Calculated properties

- Ge4Si3C (space group Pm): DFT (LDA) volume 18.2 Å³/atom
- SnO2 (space group Fd-3m): DFT (r2SCAN) theoretical band gap 2.05 eV [lab value: SnO2 (rutile, P42/mnm): band gap 3.7 eV]